1. HfTi4Rh [C2/m]: r²SCAN incompressibility 133 GPa
2. Sc2Pt2In3Ge [Cm]: r²SCAN mean atoms-in-molecules (AIM) charge on Sc 1.58 e, mean atoms-in-molecules (AIM) charge on Pt -1.65 e, mean atoms-in-molecules (AIM) charge on In 0.11 e, mean atoms-in-molecules (AIM) charge on Ge -0.16 e
3. LaYNi3 [Cmcm]: r²SCAN intraband plasma frequency 2.43 eV, root mean square (RMS) electron velocity on the Fermi surface 2.18 ×10⁵ m/s, product of electrical resistivity ρ and carrier mean free path λ 21.8 ×10⁻¹⁶ Ω m², ωp,min 1.56 eV, maximum Drude plasma frequency 2.89 eV, ρλ along the most favorable axis 15.2 ×10⁻¹⁶ Ω m²
4. Tl3TiBr7 [Cm]: r2SCAN+rVV10 normalized first moment of the occupied Br 4p projected density of states about the VBM -2.01 eV
5. CuMnIrS4 [Imma]: r²SCAN incompressibility 103 GPa
6. UAuSi [P-6m2]: r²SCAN uranium 6d density of states at the Fermi energy per eV per uranium atom 0.76, uranium 5f density of states at the Fermi energy per eV per uranium atom 1.00, gold 5d density of states at the Fermi energy per eV per gold atom 0.097, silicon 3p density of states at the Fermi energy per eV per silicon atom 0.23
7. RbLa9Ir4O24 [I4/m]: r²SCAN Rb-site Vzz -5.60 ×10²¹ V/m², EFG asymmetry (Rb) 0.00, absolute value of the nuclear quadrupole coupling constant of rubidium 18.1 MHz, highest Rb NQR frequency 9.03 MHz
8. Ca5Ga4 [C2/m]: r²SCAN mean atoms-in-molecules (AIM) charge on Ca 1.30 e, mean atoms-in-molecules (AIM) charge on Ga -1.63 e